Computed values

At the HSE06 level, O_{N} (site 1 of 3) in monoclinic ScHf4N5 (C2/m, #12) (1 in 15) shows a density of states within about 0.4 eV of the Fermi energy of 0.250 states/eV per atom.
According to PET-MAD-S 1.6 (machine-learned potential), tetragonal HfPd4Au4 (I4/mmm, #139) has an elastic tensor component C44 of 59.29 GPa, a ν_H of 0.348, an isotropic aggregate V_P of 3.571 km/s, a transverse wave speed c_T in a polycrystalline solid of 1.724 km/s and an elastic Debye temperature θ_D of 226.3 K.
At the HSE06+D3 level, a sheet of MgSn2O3 (Pmm2) (1 layer) shows a mean nearest-neighbour (NN) spacing of 2.067 Å, a distance between the outermost atomic planes of 2.415 Å, an a of 3.873 Å and a unit cell dimension b of 11.35 Å.
At the HSE06+D3(BJ) level, Sb_{Sn} (site 1 of 2) in monoclinic Mg3Sn2ZnO6 (Pm, #6) (1 in 4) shows a calculated largest spacing between adjacent energy levels near the Fermi level of 1.215 eV and a calculated energy of the lowest unoccupied state relative to the highest occupied state of 0.000 eV.
According to HISS, Ti_{Sc} (3-fold site) in hexagonal Sc3P2Bi (P6_3/mmc, #194) (1 in 18) has a density of states within about 0.4 eV of the Fermi energy of 0.263 states/eV per atom.
At the optB88-vdW level, the (11-20) surface of Sc2SnN (P63/mmc) (8.2 Å film) shows a density of states within about 0.2 eV of the Fermi energy of 0.618 states/eV per atom.
According to AM05, the (010) surface of HfNb11 (Cmmm) (20.9 Å film) has a work function Φ of 4.07 eV.
According to r²SCAN, Ga substituting for Si in YCuSi (P4/nmm) (1 in 8) has a density of states within about 0.4 eV of the Fermi energy of 0.376 states/eV per atom.
According to PBEsol, neutral Va_{Sb} in hexagonal Ti10Al3Sb3 (P-62m, #189) (32-atom cell, from the pure elements) has an energy of formation of 4.05 eV.
According to MACE-MPA-0 (machine-learned potential), a neutral O interstitial in Hf2Se3Te (Pm) (24-atom cell, from the pure elements) (remark: doubtful: it includes the strain energy of another functional's geometry) has an energy of formation of -2.28 eV.
At the r²SCAN level, a (111)-oriented surface of cubic cadmium oxide (CdO) (Pm-3n, #223) (3.6 Å film) shows an E_vac − E_CBM of 4.17 eV.
According to HSE06, tetragonal MgAgCu (P4/nmm, #129) has a density of states within about 0.2 eV of the Fermi energy of 0.256 states/eV per atom.